{"formula": "HfTiO4", "sg": "I-4m2", "case": "+2% uniaxial strain along [001]", "xc": "DFT (PBEsol)", "lowest optical-branch frequency at the BZ center (negative for an imaginary mode) [1/cm]": -76.69, "one-third of the trace of the high-frequency dielectric tensor": 5.394, "isotropically averaged refractive index n(λ → ∞)": 2.322, "birefringence Δn (n_e − n_o)": -0.141, "experiment": "HfTiO4 (orthorhombic, Pbcn): refractive index 2.2 (film, at 550 nm, annealed, XPS Hf:Ti 0.38:0.62)"}
{"formula": "wurtzite CdTe", "sg": "P63mc", "xc": "DFT (PBEsol)", "Voigt–Reuss–Hill shear modulus [GPa]": 13.81, "Young's modulus (Voigt–Reuss–Hill average) [GPa]": 37.32, "C11 [GPa]": 61.11, "C12 [GPa]": 35.07, "C13 [GPa]": 28.35, "experiment": "CdTe (F-43m): shear modulus 14.2 GPa, Young's modulus 38.4 GPa"}
{"formula": "TiSi₃C₄", "sg": "P3m1, trigonal", "xc": "SevenNet-0 (machine-learned potential)", "Voigt–Reuss–Hill shear modulus [GPa]": 84.15, "Young's modulus (Voigt–Reuss–Hill average) [GPa]": 221.5, "C11 [GPa]": 341.2, "C12 [GPa]": 141.2, "C13 [GPa]": 117.7, "C33 [GPa]": 374.4}
{"formula": "InCuAu₂", "sg": "P4/mmm, tetragonal", "case": "+3% biaxial strain in the (001) plane", "xc": "DFT (PBEsol)", "computed energy band gap [eV]": 0.00}